Simulation summary

| Compound | Space group | Method | Remark | Highest phonon wavenumber at q = 0 (without LO–TO splitting) [cm-1] |
|---|---|---|---|---|
| ordered PdGe$_{0.5}$Si$_{0.5}$ | P2$_{1}$, no. 4 | PET-MAD-S 1.6 (machine-learned potential) | without LO-TO splitting | 325 |
| PtPdSi$_{2}$ | Pmn2$_{1}$, no. 31 | PET-OMat-S (machine-learned potential) | without LO-TO splitting | 395 |
| Hf4TiSe10 | C2/m | PET-MAD-S 1.6+D3(BJ) (machine-learned potential) | without LO-TO splitting | 271 |
| ordered Ba$_{0.2}$Sr$_{0.8}$O | Immm, no. 71 | rigid-ion Morse (force field) | without LO-TO splitting | 458 |
| Ti4MoN5 | C2/m | PET-MAD-S 1.6 (machine-learned potential) | without LO-TO splitting | 598 |
| ScCu2InO4 | P-3m1 | LDA | without LO-TO splitting | 761 |
| BaSrBi | Imm2, no. 44 | PET-MAD-S 1.6 (machine-learned potential) | without LO-TO splitting | 113 |
| InVC$_{2}$ | R3m, no. 160 | PET-OMat-S (machine-learned potential) | without LO-TO splitting | 812 |
| InCu$_{3}$O$_{2}$ | R-3m, no. 166 | MACE-MPA-0 (machine-learned potential) | without LO-TO splitting | 610 |
| Ga$_{5}$Sb$_{4}$Bi | R3m, no. 160 | SevenNet-l3i5 (machine-learned potential) | without LO-TO splitting | 178 |
| RuNiGeSi | P2$_{1}$, no. 4 | PET-OMat-S (machine-learned potential) | without LO-TO splitting | 411 |
| ordered Sc$_{0.5}$In$_{0.5}$N | R-3m, no. 166 | PBE | without LO-TO splitting | 565 |